Computed values

When a free-standing (100) film of 6 cation layers cut from polar orthorhombic (Pca21) HfO2 (polar axis c, 1×2 cell, bare, doped with 1 Mg for Hf and 1 O vacancy per 51 Å² cell, dopants in the middle layers) is calculated with r2SCAN on r2SCAN+rVV10 geometries (remark: not checked against measurements; the doped film is only metastable; includes a rearrangement of a face), the E_sol(Mg), rock-salt MgO consumed, monoclinic HfO2 released is 1.567 eV per Mg and the abs. change in face-to-face E_vac offset (doped vs. undoped) is 0.23 eV.